Within r2SCAN+SOC, Pd2CuSn (space group P4/mmm) (at 4 GPa) is found to have an average DOS within approximately ±0.2 eV of the Fermi level of 0.375 states/eV per atom and a mean carrier speed at the Fermi energy of 7.253 10⁵ m/s.
Within r2SCAN, PuNi5 (space group P6/mmm) is found to have an average DOS within approximately ±0.2 eV of the Fermi level of 1.060 states/eV per atom, a DOS spin polarization near EF of -0.81 % and a maximum local spin moment of 4.713 μB.
Within PBEsol, PbVS3 (space group Cmc21) (no spin) is found to have an a of 6.503 Å, a cell length b of 11.34 Å, a lattice constant c of 5.368 Å, a ρ_calc of 5.948 g cm⁻³ and a mean NN distance of 2.388 Å.
RbScGaF7 (space group Immm, No. 71) was studied in r2SCAN (remark: doubtful), where its hole conductivity effective mass (directional harmonic mean) equals 5.043 mₑ.